* bixbyite-phase Y2O3 (111) surface after fluorination (3.1 × 10¹⁴ bridging F atoms/cm²), C atom (in C2H3O2; bonded to 2 O and C) of reacted acetic acid (split into C2H3O2 (on Y) and H (on O)), adsorbed at an areal density of 0.52/nm²: PBEsol ΔSCF on r²SCAN+rVV10 geometries (remark: not checked against measurements; other products may be lower; less sure, as electrons probably drifted into a level that the hole pulls down) C 1s core-electron binding energy shift (ΔCEBE) relative to C bound to 2 O and C in an isolated AcOH molecule -1.78 eV